1. amorphous SiO2 with 4.1 OH per nm², MoO2Cl2 adsorbed on a full inhibitor layer of 1,2,4-triazole (bound by triazole + OH* → C2H2N3* + H2O; 3.4 per nm²), less one molecule per cell,, 1.45 nm² cell: transition-state theory on r2SCAN+rVV10 (remark: not checked against measurements; one patch of a glass that a learned potential made; the slab has a lower form; with estimated vibrations) Arrhenius activation energy for molecular desorption (400 °C) 1.08 eV, log10(ν_des / s⁻¹) for desorption of the intact molecule at 400 °C 17.5, log10[k_des,mol (s⁻¹)] at 250 °C 7.1, log10[k_des,mol (s⁻¹)] at 400 °C 9.4, log10[k_des,mol (s⁻¹)] at 550 °C 10.9